DFT results

bare Cu(100), reaction Ti(NMe2)4 → Ti(NMe2)3* + NMe2* (dissociative adsorption), 1.01 nm² cell | r²SCAN+rVV10 | ZPE correction to the adsorption energy of the unreacted adsorbed state 0.00 eV | zero-point energy correction to the reaction energy from the separated reactants to the product -0.02 eV
regular Si-Si bond with added H and OH near the interface of Si4O5N2 on Si(001), 1.0 Å from interface 1 on the Si side | HISS (remark: one site in one model; shallow levels aren't counted; a lower structure may be missing) | single stable charge state over the full range of E_F in the Si gap 0.00 e
beta-Si3N4 (P6_3/m, #176), Os_Si, charge +2, spin 1, about Cs symmetry, nucleus: Si with 4 N at 1.70 to 1.79 Å, 3.17 Å from the atom with the most spin | PBEsol on HSE06 geometries (remark: the ground state is unsure; the isotropic part lacks core polarization) | ²⁹Si isotropic hyperfine coupling constant -3.76 MHz | anisotropic ²⁹Si hyperfine constant b (A∥ = a + 2b) -0.88 MHz
the reaction SiHCl3* → SiCl3* + H* on Si-terminated C54-TiSi2(111) precovered with 4.4 CH3CH(CH3)O per nm², 1.36 nm² cell | harmonic transition-state theory on RPBE//rev-vdW-DF2 (remark: the surface itself rearranges; the layer rearranges into a lower form than its reference; the layer has a lower arrangement that the search missed; the barrier may be too high, as the path starts above the reactants' lowest state; counts from the reactant's rearranged layer; the top may be too high, as its layer is in a higher form than the reactant's; the search may have missed a lower arrangement of the layer; the barrier may be too low, as DFT didn't follow the whole path; may be too fast, as any rise to the separated fragments isn't counted; the reactant is unbound in this method, so this means little) | log10(k_1/s⁻¹), forward step, T = 200 °C -10.6 | log10(k_1/s⁻¹), forward step, T = 300 °C -6.5 | log10(k_1/s⁻¹), forward step, T = 400 °C -3.6
Si(100)-(2×1) with every dimer capped by one OH and one H, the OH groups aligned on one side of the row, O atom (in a molecule with no bond to the surface; bonded to H and O; accepting an H bond from O, donating an H bond to O; one of 2 alike) of intact adsorbed H2O2, areal coverage of 0.85 per square nanometer | r²SCAN ΔSCF on r²SCAN+rVV10 geometries (remark: not checked against measurements; the surface is metastable, as it has a lower form; at best metastable, as a reacted form is lower) | initial-state O 1s core-level shift vs. O bonded to H and O in gas-phase H2O2 -0.02 eV
Mo-site-doped 2H-MoS2 (P63/mmc) with an atomic ratio Sn/(Mo + Sn) of 4.17% (7.7×10²⁰ cm⁻³), bulk van der Waals crystal, ordered neutral dopants, lattice fixed at undoped-host r2SCAN+rVV10 values, mm2 (C2v) site, without spin-orbit coupling | TASK on r²SCAN+rVV10 geometries (remark: not checked against measurements; another form is close in energy, and other methods may prefer it; its carriers are neither clearly free nor bound) | doping-induced conduction band edge shift (aligned at the host cores) 0.003 eV | conduction-band-edge spectral weight after doping 87 % | projection of the CBM state onto Sn 1.3 % | energy of the minority-spin conduction band edge relative to the majority-spin edge 0.086 eV
zinc-blende CdTe, Te_i, q = 0 | DFT (r2SCAN) | average Bader charge of 2 Te atoms 4.9 Å from the defect center -0.58 e | average Bader charge of 2 Cd atoms 5.3 Å from the defect center 0.61 e | average Bader charge of 2 Cd atoms 5.4 Å from the defect center 0.60 e
amorphous InZnO_x (In/Zn = 2/1), O atom (bonded to 2 In and 2 Zn; to 1 In and 2 Zn without the defect; 3.53 Å from the defect) at an O vacancy holding one H (charge +1; as H on metal; the missing O was bonded to 2 In and 1 Zn; nearest metals Zn at 1.8 Å, In at 2.1 Å, In at 2.6 Å, In at 3.7 Å and Zn at 3.8 Å) | HSE06 on r²SCAN geometries (remark: such values missed their lab check; a learned potential made the glass; includes a lasting rearrangement of the glass) | oxygen-17 quadrupolar coupling C_Q 5.45 MHz